Compound & Symmetry & System & Method & Remark & Result & experimental value \\
\hline
Fm-3m K2O(110) on Pnma CaSnO3(100) & - & - & r²SCAN+rVV10 with HSE06 band edges & - & VBO (K$_{2}$O − CaSnO$_{3}$) 3.09 eV; CBO (K$_{2}$O − CaSnO$_{3}$) 2.10 eV & - \\
tin(110)/tellurium(10$\bar{1}$0) & - & - & r²SCAN+rVV10 & this method failed a lab check: work of separation & W$_{sep}$ 0.676 J/m2 & - \\
tungsten diselenide/molybdenum ditelluride bilayer & - & - & HSE06 with r²SCAN's spin-orbit shift & - & calculated band gap E$_{g}$ of MoTe$_{2}$ 1.37 eV; calculated band gap E$_{g}$ of WSe$_{2}$ 1.72 eV & - \\
niobium(100)/AlGaN$_{2}$(010) [wurtzite (10-10)] & - & - & r²SCAN+rVV10 & - & shortest nearest-neighbour distance across the interface 2.16 angstrom; interface dipole potential step ΔV -0.209 eV & - \\
film of chromium aluminum carbide (0001) on CaAgP(10$\bar{1}$0) & - & - & r²SCAN+rVV10 with HSE06 band edges & this method failed a lab check: a barrier's change between two metals on one substrate & barrier height Φ$_{Bn}$ -0.0365 eV; barrier height Φ$_{Bp}$ 0.178 eV & - \\
F-43m ZnS(100) on P41212 SiO2(001) & - & - & r²SCAN+rVV10 with HSE06 band edges & - & VBO (ZnS − SiO$_{2}$) 1.92 eV; CBO (ZnS − SiO$_{2}$) -2.24 eV & the interface of SiO2 with ZnS: valence band offset 2.8 eV (ZnS's edge is the higher, (111) face) \\
P213 RuSi(100) on P63/mmc Na3P(10-11) & - & - & r²SCAN+rVV10 & - & W$_{sep}$ 1.39 J/m2; shortest nearest-neighbour distance across the interface 2.33 angstrom; interface dipole potential step ΔV 3.17 eV & - \\
YNi4Si & Cmmm & (041) surface, no spin & r2SCAN & - & surface energy σ 2.0 J/m2 & - \\
film of platinum(100) on titanium nickel tin (100) & - & - & r²SCAN+rVV10 with HSE06 band edges & this method failed a lab check: a barrier's change between two metals on one substrate & barrier height Φ$_{Bn}$ 0.146 eV; barrier height Φ$_{Bp}$ 0.449 eV & - \\
TaN-terminated ditantalum nitride (11$\bar{2}$1) (ε-Fe2N structure) covered by antimony(0001) & - & - & r²SCAN+rVV10 & - & W$_{sep}$ 1.56 J/m2; Young contact angle θ$_{Y}$ 0 °; equilibrium interfacial distance d$_{0}$ 2.24 angstrom & - \\
lutetium phosphate (100) on top of titanium dioxide (110) [P4$_{2}$/mnm] & - & - & r²SCAN+rVV10 with HSE06 band edges & - & VBO (LuPO$_{4}$ − TiO$_{2}$) -1.24 eV; CBO (LuPO$_{4}$ − TiO$_{2}$) 3.68 eV & - \\
P63/mmc Ti(0001) on Pn-3m Cu2O(111) & - & - & r²SCAN+rVV10 with HSE06 band edges & this method failed a lab check: a barrier's change between two metals on one substrate & barrier height Φ$_{Bn}$ 0.663 eV; barrier height Φ$_{Bp}$ 1.29 eV & - \\